DFT results

| Formula | Space group | Theory | Mixing enthalpy with respect to R3m Ge2SiN4 and R3m Ge2SnN4 [meV atom⁻¹] |
|---|---|---|---|
| rhombohedral Ge4SnSiN8 | R3m | LDA | 61.93 |